NaLiBeS2 [P3m1] by diffusion Monte Carlo on cohesion (with LDA's fixed nodes) -> DMC atomization energy per atom 3.66 eV per atom
GaSi [F-43m] by r²SCAN -> mean atomic volume 22 Å³ per atom